amorphous Ga-Zn oxide (Ga:Zn = 2:1), Ga atom (with a share of the trapped electrons; neighbours O at 1.91, 1.94, 1.96 and 2.05 Å; nearest metal Zn at 2.59 Å; 1.55 Å from the defect) at an O vacancy (charge 0; the missing O was bonded to 2 Ga and 1 Zn; nearest metals Zn at 1.5 Å, Ga at 1.6 Å, Ga at 1.8 Å, Ga at 3.1 Å and Ga at 3.3 Å) by r²SCAN (remark: such values missed their lab check; a learned potential made the glass; the sign means little, as η is near 1) → gallium-71 quadrupolar coupling C_Q -10.4 MHz, asymmetry η_Q of the quadrupole coupling tensor 0.94
two H sitting in one O vacancy of amorphous Ga-Zn oxide having Ga:Zn = 1:5, site average by r²SCAN (remark: a learned potential made the glass; not checked against measurements) → E_a,min of a single metal-to-metal H hop, q = 0 0.77 eV, minimum elementary-step reaction barrier from two metal-coordinated H to one metal-coordinated H plus a hydroxyl (defect charge 0) 1.67 eV, lowest single-step E_a (2 M–H → H2, q = 0) 1.94 eV
tetragonal HfO4Si (I4_1/amd, No. 141), Co-on-Hf substitution, charge -3, spin 1, about C2v symmetry, nucleus: Co with 6 O at 2.15 to 2.28 Å, part of the defect and with the most spin by HSE → net unpaired spin inside the atomic Voronoi polyhedron 1.956 electrons, s-orbital spin population in the atom's PAW sphere 0.004 electrons, p contribution to the site's PAW-sphere spin magnetisation 0.005 electrons, d-projected spin magnetization within the atom's PAW sphere 1.947 electrons
α-Al2O3, C-on-O substitution neighboring a La-on-Al substitution, charge +1, spin 1/2, about C1 symmetry, nucleus: O with 1 C at 1.45 Å and 2 Al at 1.86 to 1.98 Å, 1.45 Å from the atom with the most spin by r²SCAN on HSE06 geometries (remark: this charge is never the stable one; in a test radical the isotropic part was over 25% off the all-electron value) → ¹⁷O hyperfine coupling (A_xx + A_yy + A_zz)/3 -16.9 MHz, anisotropic ¹⁷O hyperfine coupling constant b (A∥ = a + 2b) -11.3 MHz
H at an interstitial site in amorphous In-Sn oxide (In:Sn = 5:1 at. ratio), q = +1, hydroxyl with O–Sn = 2.00 Å and O–In = 2.26 Å, next O at 1.89 Å from H by r²SCAN (remark: a learned potential made the glass; this method's wavenumbers just missed their lab check) → ω(O-H), harmonic stretch 3369 1/cm, d(O–H) 0.985 Å, Bader charge on H 0.63 e
bare Al(111), ordered monolayer of the amine C4H11N (R-NH2 → RNH2*, R = butyl) by rev-vdW-DF2 (remark: not checked against measurements; a thicker slab binds a little more weakly; a small difference, which magnifies errors) → incremental reaction energy per added molecule (3.63 → 4.15 nm⁻², negative if exothermic) -0.4 eV, incremental reaction energy per added molecule (4.15 → 4.84 nm⁻², negative if exothermic) -0.8 eV
zinc blende ZnO doped with Y on 8.33% of cation sites, charge-compensated by cation vacancies on 4.17% of cation sites, 0 GPa, Zn42Y4O48 quasirandom supercell, single configuration by r²SCAN+rVV10 (remark: not checked against measurements) → a-axis lattice constant 4.543 Å
cubic AsGa (F-43m, No. 216), Mn on Ga's site at the As core of the perfect 60° dislocation, Burgers vector 1/2⟨110⟩, line along ⟨110⟩, glide plane (111), core structure: glide set, with a 5/7 ring and a single period, one defect per 16.0 Å of line by r²SCAN (remark: not checked against measurements) → (0/-1) transition level above the bulk valence band maximum for the defect in bulk material 0.11 eV
adsorbed Al(CH3CH(CH2)CH3)Cl2 on the Al-terminated (100) facet of NiAl by rev-vdW-DF2 (remark: this method missed its lab check) → binding energy to the surface (negative if bound) -2.71 eV, energy of formation from Al(s), CH4(g), HCl(g) and H2(g) -2.32 eV
OH on S's site in free-standing monolayer WSSe (Janus 2H) by rev-vdW-DF2 → stable charge state at midgap Fermi level 1 e
RuTi (Pm-3m), Zn migration by the vacancy mechanism, on Ti's site, paired with a vacancy of Ti by RPBE on r²SCAN geometries (remark: not checked against measurements; may not be converged with the cell's size) → solute–vacancy binding enthalpy at 0 K (positive when the pair is bound) -0.28 eV
tetragonal Si2W (I4/mmm, No. 139), Nb diffusion by exchange with a vacancy, on the W sublattice, in a pair with one W vacancy by r²SCAN (remark: not checked against measurements; a structure wasn't relaxed in its final electronic state; an upper bound; activation energies built on it missed their lab check) → migration energy in the (001) plane 7.09 eV, upper-bound activation energy for migration in three dimensions 9.86 eV, energy of the highest solute–vacancy exchange transition state above the lowest-energy solute–vacancy pair 6.42 eV
Ta2O5 glass, reaction Ta-O + H2S → Ta-SH + H-O of one molecule with one Ta-O bond, scissile bond of 1.94 Å chosen to give a low-energy product, attacked Ta center 6-fold coordinated by O, departing O 2-fold by Ta with a bond angle of 133° by PBE0-D3(BJ) on r²SCAN+rVV10 geometries (remark: a learned potential made the glass; the attacked bond doesn't fully break) → computed supercell band gap at Γ in the product state 4.30 eV
S-site-doped 2H-WS2 (P63/mmc) with an atomic ratio Cl/(S + Cl) of 1% (3.7×10²⁰ cm⁻³), bulk van der Waals crystal, ordered neutral dopants, lattice fixed at undoped-host r2SCAN+rVV10 values, m (Cs) site, without spin-orbit coupling by LAK on r²SCAN+rVV10 geometries (remark: not checked against measurements; another form is close in energy, and other methods may prefer it) → K→H conduction valley energy at fraction 0.25 relative to the conduction band edge (undoped host) 0.163 eV, Δ energy of the conduction valley 0.25 of the way from K to H above the CBM, doped vs. undoped 0.025 eV
monoclinic HfO2 (P21/c), Nb on Hf's site next to Y on Hf's site, in its lowest form at each charge by r²SCAN (remark: its two charges lie on unlike sites or axes; not checked against measurements) → (0/-1) level relative to the valence band maximum 3.40 eV, shift per unit pressure of the (0/-1) defect level measured from the valence band edge, E_T − E_V 17 meV/GPa, d[E_C − ε(0/-1)]/dP -12 meV/GPa
hexagonal BN, N antisite on the B site neighboring H at an interstitial site, at the measured lattice, charge 0, spin 1/2, about Cs symmetry, nucleus: N with 1 N at 1.40 Å and 2 B at 1.44 to 1.48 Å, 1.4 Å from the atom with the most spin, mean of 2 alike by r²SCAN on HSE06 geometries (remark: in a test radical the isotropic part was over 25% off the all-electron value) → isotropic hyperfine parameter A_iso of ¹⁴N 1.72 MHz, ¹⁴N dipolar HFCC A_dip (A∥ = A_iso + 2A_dip) 3.56 MHz